[r²SCAN+rVV10] Zr3Sc3Si2P4S24Cl (space group P1): V/N = 23.1 Å³/atom
[r²SCAN+rVV10] SnMoO3 (space group R3m): V/N = 14.2 Å³/atom
[r2SCAN] Ca2LaGaS5 (calcium lanthanum gallium sulfide) (space group Cmc21): V/N = 22.8 Å³/atom
[r2SCAN] SrBiNbO5 (strontium bismuth niobium oxide) (space group P21/c): V/N = 14.2 Å³/atom
[r2SCAN] Tc-Mn-Os compound TcMnOs6 (space group P-6m2): V/N = 13.8 Å³/atom
[r²SCAN+rVV10] Pb2Au4O10 (space group C2/m): V/N = 17.5 Å³/atom
[r²SCAN+rVV10] Al2Sn2O5 (aluminum tin oxide) (space group P-1): V/N = 12.4 Å³/atom
[r2SCAN] CaVC (calcium vanadium carbide) (space group Pnma): V/N = 18.8 Å³/atom
[r2SCAN] AlGe2N3 (space group Cc): V/N = 12.3 Å³/atom
[r2SCAN] SrCuO (strontium copper oxide) (space group Cmcm): V/N = 15.8 Å³/atom
[r2SCAN] CrGeO3(OH) (space group Cc): V/N = 8.5 Å³/atom
[r²SCAN+rVV10] CuCo2Se3 (space group R3m): V/N = 16.8 Å³/atom
[r2SCAN] Cu3HfO5 (copper hafnium oxide) (space group P21/c): V/N = 11.0 Å³/atom
[r2SCAN] Ba3Mo2As4 (barium molybdenum arsenide) (space group Cm): V/N = 29.4 Å³/atom
[r²SCAN+rVV10] GaNbSbO5 (space group C2): V/N = 12.3 Å³/atom
[r2SCAN] PtAlNbO6 (platinum aluminum niobium oxide) (space group P42nm): V/N = 10.5 Å³/atom